First-principles data

CaZnGe [P-6m2]; mBEEF; density of states within about 0.4 eV of the Fermi level: 0.238 states/eV per atom
SrRuIrSi2 [I-4m2]; r²SCAN+SOC; density of states within about 0.4 eV of the Fermi level: 0.394 states/eV per atom
Ta4InC2P [P-6m2], neutral vacancy on the Ta sublattice (site 2 of 2), supercell size: 32 atoms; DFT-r2SCAN; density of states within about 0.4 eV of the Fermi level: 0.328 states/eV per atom
Ir3TeS [R3]; DFT-HSE06; density of states within about 0.4 eV of the Fermi level: 0.468 states/eV per atom
La2Pd3AuP4 [P-4m2]; DFT-PBEsol; density of states within about 0.4 eV of the Fermi level: 0.336 states/eV per atom
Ni2HfGe2 [I4/mmm]; DFT-PBEsol; density of states within about 0.4 eV of the Fermi level: 0.606 states/eV per atom
Ti2MoAlC2 [P63mc]; rev-vdW-DF2; density of states within about 0.4 eV of the Fermi level: 0.354 states/eV per atom
TaSn2S4Se2 [P1], neutral Se vacancy (next to 1 Sn and 2 Ta), 36-atom cell; r²SCAN+D3(BJ); density of states within about 0.4 eV of the Fermi level: 0.242 states/eV per atom
RuRhAlSi [F-43m], neutral vacancy on the Al sublattice, supercell size: 32 atoms; HISS; density of states within about 0.4 eV of the Fermi level: 0.096 states/eV per atom
La3TiPd12 [P4/mmm], neutral vacancy on the Pd sublattice (site 5 of 5), supercell size: 32 atoms; DFT-r2SCAN; density of states within about 0.4 eV of the Fermi level: 0.270 states/eV per atom
LaZnIn [P63mc]; vdW-DF2; density of states within about 0.4 eV of the Fermi level: 0.374 states/eV per atom
TiNbMoAl [P4mm]; TM; density of states within about 0.4 eV of the Fermi level: 0.571 states/eV per atom
Co4AgSe8 [I-4m2], neutral Se self-interstitial, supercell size: 26 atoms; DFT-HSE06; density of states within about 0.4 eV of the Fermi level: 0.245 states/eV per atom
Ti2Te3 [R-3], neutral Ti vacancy (8-fold site), 30-atom cell; HISS; density of states within about 0.4 eV of the Fermi level: 0.438 states/eV per atom
AuCu2In [I-4m2], neutral Au vacancy, 36-atom cell; optPBE-vdW; density of states within about 0.4 eV of the Fermi level: 0.302 states/eV per atom
NbMo4Pt2Cu [P-4m2], neutral vacancy on the Nb sublattice, supercell size: 32 atoms; r²SCAN+SOC; density of states within about 0.4 eV of the Fermi level: 0.839 states/eV per atom
TaSi4C5 [P3m1], Bi incorporated on the Ta sublattice, on 1 of 4 sublattice sites; SCAN; density of states within about 0.4 eV of the Fermi level: 0.163 states/eV per atom
Sc4RhNi2Zn [R-3m], In incorporated on the Zn sublattice, on 1 of 4 sublattice sites; BEEF-vdW; density of states within about 0.4 eV of the Fermi level: 0.731 states/eV per atom
Fe6Co4PtNi [P4mm]; DFT (LDA); density of states within about 0.4 eV of the Fermi level: 1.054 states/eV per atom; spin polarisation near the Fermi level: -67.32 %; largest spin moment on one atom: 2.955 μB
rhombohedral molybdenum diboride, Pd incorporated on the Mo sublattice, 7.14% Pd-doped; DFT-PBEsol; density of states within about 0.4 eV of the Fermi level: 0.262 states/eV per atom
Sc8As3SeS4 [R-3m]; MGGAC; density of states within about 0.4 eV of the Fermi level: 0.402 states/eV per atom
LiMg3Rh4Zn4 [Cm]; DFT-r2SCAN; density of states within about 0.4 eV of the Fermi level: 0.311 states/eV per atom; energy of mixing from MgRhZn and LiRhZn in the Amm2 structure: 12.48 meV/atom
ZrTaSeTe3 [P3m1], neutral Ta-on-Zr antisite, 24-atom cell; r²SCAN+rVV10; density of states within about 0.4 eV of the Fermi level: 0.470 states/eV per atom
Y2Ir3CoGa4 [P-4m2]; DFT-HSE06; density of states within about 0.4 eV of the Fermi level: 0.363 states/eV per atom
Y9Al3N2 [P-3m1], neutral N self-interstitial, supercell size: 28 atoms; DFT-r2SCAN; density of states within about 0.4 eV of the Fermi level: 0.524 states/eV per atom
ZrInSb2 [Amm2], Y incorporated on the Zr sublattice, on 1 of 6 sublattice sites; DFT-PBEsol; density of states within about 0.4 eV of the Fermi level: 0.398 states/eV per atom
Y2Pd4CuGa3 [P-4m2], neutral antisite Cu on the Ga sublattice (5-fold site), supercell size: 40 atoms; rev-vdW-DF2; density of states within about 0.4 eV of the Fermi level: 0.514 states/eV per atom
Rh2Ni2AsP [P4mm], Sb incorporated on the As sublattice, on 1 of 4 sublattice sites; AM05; density of states within about 0.4 eV of the Fermi level: 0.250 states/eV per atom
Ti24Al8C15P [P3m1]; OFR2; density of states within about 0.4 eV of the Fermi level: 0.330 states/eV per atom
La3Ru2 [R-3c], neutral interstitial Ar, supercell size: 30 atoms; DFT-r2SCAN (remark: doubtful: the cells may differ in a second way, such as a distortion that only some of them made, so their differences needn't come from the stated change); density of states within about 0.4 eV of the Fermi level: 0.561 states/eV per atom
La3PbC [Pm-3m], neutral Pb vacancy, 40-atom cell; DFT-r2SCAN; density of states within about 0.4 eV of the Fermi level: 0.642 states/eV per atom
V5Cu [P2/m]; DFT-HSE06; density of states within about 0.4 eV of the Fermi level: 0.685 states/eV per atom